According to r2SCAN+rVV10 on rev-vdW-DF2 geometries, an ordered monolayer of the thiol C11H24OS (R-SH → RS* + H*, R = 11-hydroxyundecyl, H* on a surface anion) on uncoated GaN(10-10) substrate (2.43 molecules per nm², 2 per cell) (remark: this kind of calculation missed its lab check; such changes were mostly too negative) has a Φ_coated − Φ_uncoated (step in E_vac at zero band bending) of -0.10 eV.
At the DD-RSH-CAM level, Au at the Ge position in cristobalite-like GeSe2 (I-42d) (remark: spin-orbit coupling matters here, and is left out; less sure for a partly filled d or f shell; a charge may not be stable) shows a (3+/2+) thermodynamic transition level above the valence band edge of 0.03 eV and a (3+/2+) thermodynamic transition level below the conduction band edge of 2.82 eV.
According to HSE06, an interstitial Cu atom in antimonselite (Sb2Se3) (with the pure elements as reservoirs) (remark: a lower state may be missing; not checked against measurements) has a defect formation energy E^f for a mid-gap Fermi level of 0.02 eV, a thermodynamically stable charge state at EF = E_VBM + Eg/2 of 1 e, a defect formation energy at the valence band maximum (q = +3) of -0.96 eV, a defect formation energy at the valence band maximum (q = +1) of -0.70 eV and a defect formation energy at the valence band maximum (q = -1) of 1.71 eV.
At the rev-vdW-DF2 level, I abstraction from ZrI4* by adsorbed Al(CH3CH(CH2)CH3)2, giving Al(CH3CH(CH2)CH3)2I* and ZrI3*, on D023-structured ZrAl3(110) with Al termination (remark: close to its periodic image, so may depend on the cell's size) shows a length of the breaking Zr-I bond in the transition state of 4.83 Å, a r(Al···I) of the newly forming bond in the transition structure of 3.11 Å, an imaginary frequency of the transition state (magnitude, rigid slab) of 13 cm-1, a net QTAIM charge on the adsorbate in the transition state of -1.23 e and a zero-point vibrational energy correction to the forward reaction barrier of -0.03 eV.
According to HISS, substitutional W on an Ga site with added H near the amorphous HfO2/amorphous InGaZnO4 interface (6.1 Å into the amorphous InGaZnO4 from interface 1) (remark: one site in one model; one charge is only metastable; the glass itself may hold the carrier; includes a wider rearrangement of the stack; an unsure charge correction; not checked against measurements) has an E(+4/+3) − EV, with EV of amorphous InGaZnO4 of 3.76 eV, an E(+4/+2) − EV, with EV of amorphous InGaZnO4 of 3.99 eV and an E(+3/+2) − EV, with EV of amorphous InGaZnO4 of 4.21 eV.
According to LDA on r2SCAN+rVV10 geometries, a shorted capacitor of polar (Pca21) ZrO2 (001) between Ti-ended TiN(111) electrodes (8 cation planes thick, rock-salt TiN strained to fit the film, abrupt single-domain model, polarization counted from cubic fluorite, with 1/2 O added for each outermost cation at its top interface, polarized toward the top interface) (remark: not checked against measurements; a band edge is near the Fermi level in r2SCAN+rVV10, so carriers may spill into the film in the reference capacitor; electrons in the film probably pin an interface's barrier in the reference capacitor) has a top-contact Schottky barrier for electrons minus that of the stoichiometric contact of 0.05 eV.
According to r²SCAN, a Ga atom (bonded to 4 O; 4.00 Å from the defect) at an O vacancy holding one H (charge +1; as H on metal; the missing O was bonded to 2 In and 2 Ga; nearest metals Ga at 1.9 Å, Ga at 2.2 Å, In at 2.4 Å, In at 2.4 Å and Zn at 3.5 Å) in a-In–Ga–Zn–O with cation ratio In:Ga:Zn = 2:3:1 (remark: such values missed their lab check; a learned potential made the glass) has a ⁷¹Ga quadrupole coupling constant (C_Q) of 16.9 MHz and an electric field gradient asymmetry parameter of 0.71.
At the r²SCAN level, a Ga atom (bonded to 4 O; 3.91 Å from the defect) at an O vacancy (charge +2; the missing O was bonded to 1 In and 2 Ga; nearest metals In at 2.1 Å, Ga at 2.2 Å, Ga at 2.4 Å, Ga at 3.0 Å and Ga at 3.7 Å) in amorphous In-Ga oxide (In:Ga = 1:2) (remark: not checked against measurements; a learned potential made the glass; includes a lasting rearrangement of the glass; without the cell's charged background, about 0.2 eV higher per unit of positive charge; with the core hole its sign may differ) shows an initial-state gallium 1s core-electron binding energy minus its mean value in the film without defects of -0.25 eV and an initial-state contribution to the Ga 1s binding energy shift, referenced to the same atom with no defect present of 0.02 eV.
According to DD-r2SCAN, Cr at the Cd position in CdTe (cadmium telluride) (net spin 3 μB at charge +1 and 4 μB at charge 0) (remark: such values missed their lab check) has a ħω_eff, charge state q = +1, along the +1/0 configuration coordinate of 8 meV, a reorganization energy in charge state 0, from the optimized geometry of charge state +1 of 0.22 eV, a S (q = 0, from the q = +1 geometry) of 23, a ħω_eff, charge state q = 0, along the +1/0 configuration coordinate of 9 meV and a free-to-bound emission linewidth at 0 K (electron capture in charge state +1) of 0.12 eV.
At the r²SCAN level, GaAlAs2:C (P-4m2, [C] = 6.8×10²⁰ cm⁻³, 3.12% of As sites) (ordered alloy, periodic array of neutral dopants, at the undoped r2SCAN lattice, no spin-orbit coupling) (remark: not checked against measurements) shows a host-core-aligned shift of the valence band maximum (VBM) with doping of 0.043 eV, a spectral weight retained by the valence band edge of 98 %, a VBM weight on C of 1.9 %, a ΔE_CBM (doped minus undoped, host cores aligned) of 0.012 eV, a spectral weight PKm(k) of the conduction band edge state of 98 % and a fraction of the conduction band edge state on carbon of 1.2 %.
According to HSE06, an ordinary Si–Si bond with additional F in the vicinity of the interface of SiO2 with (001) silicon (model 2) (1.9 Å into the Si from interface 1) (remark: one site in one model; the passivant doesn't stay bonded at the defect; the defect moves or rebonds away from this site; its rebonding leaves an atom further out short of a bond; this method missed its lab check) has an Et − Ev (+1/-1), Si of 0.95 eV.
At the HSE06 level, a vacancy of Al next to interstitial H in zinc-blende AlAs (F-43m) (in its lowest form at each charge) (remark: not checked against measurements) shows a relaxation volume in charge state -2 with the Fermi level at the valence band maximum of -4.8 Å^3, an Ω_rel for q = -2 with EF at the conduction-band minimum of 1.8 Å^3, a slope of defect formation energy vs. (001) biaxial tensile strain, charge state -2, Fermi level at VBM of 24 meV/%, a strain derivative of the defect formation energy for uniaxial stress along [110] (tensile strain positive), charge state -2, EF at the VBM, minimum over defect orientations of 4 meV/% and a formation energy change per unit tensile strain under [110] uniaxial stress, highest value over orientations, q = -2, EF at the valence band maximum of 19 meV/%.
At the LAK ΔSCF on r2SCAN geometries level, an O atom (of a hydroxyl; neighbours In at 2.17 Å (which has 6 O), Ga at 2.28 Å (6 O), In at 2.35 Å (5 O); H at 0.979 Å; 0.98 Å from the defect) at interstitial H (charge -1; as a hydroxyl; nearest metals In at 2.5 Å, In at 2.7 Å, In at 2.8 Å, Ga at 2.8 Å and Ga at 2.9 Å) in amorphous In-Ga-Zn oxide (In:Ga:Zn = 10:1:1) (remark: a learned potential made the glass; it may ionize in a larger cell; metals trap two of the electrons, and in HSE06 such forms are almost never as stable as charge +1; without the cell's charged background, about 0.2 eV higher per unit of positive charge) shows an O 1s XPS binding energy shift vs. the mean over O atoms in the defect-free film of 1.07 eV.
At the r2SCAN on r2SCAN+rVV10 geometries level, an Al atom (bonded to 3 Cl, and to 2 O of the surface) of intact adsorbed AlCl3 on clean amorphous Al2O3 (coverage 0.90 per nm²) (remark: one small patch, and a learned potential made the glass; partly dissociated, with a bond stretched by over 18%; a bond of the surface opens) shows a ground-state Bader charge of Al of 2.43 e, a Q_Bader of Al (final state, incl. core-hole charge) of 2.65 e and an adsorbate's uptake of Bader electrons in response to core ionisation (overstates the charge transfer) of 0.27.
At the HSE06 ΔSCF on r2SCAN geometries level, a complex of Ti at the Hf position and Y at the Zr position in ordered Hf0.5Zr0.5O2 (Pc) (polar orthorhombic phase, Hf and Zr in alternate (001) planes, charge -1, atom: O with 1 Ti at 1.87 Å, 1 Zr at 2.14 Å and 1 Y at 2.18 Å, 1.9 Å from the defect) (remark: such values missed their lab check) shows an O 1s BE shift referenced to the same crystallographic site in the pristine host of -0.27 eV and an O 1s binding energy minus its site-averaged value in the defect-free lattice of -0.51 eV.
At the HSE06 level, Sn on Ge's site next to interstitial H in diamond-cubic Ge (Fd-3m) (at the measured lattice, charge 0, spin 1/2, about C3v symmetry, nucleus: Ge with 4 Ge at 2.45 to 2.46 Å, 9.14 Å from the atom with the most spin, mean of 3 alike) (remark: this charge is never the stable one; sensitive to the k-mesh; the isotropic part lacks core polarization) shows a ⁷³Ge isotropic HF parameter a of -3.20 MHz and an anisotropic ⁷³Ge hyperfine coupling constant b (A∥ = a + 2b) of -0.42 MHz.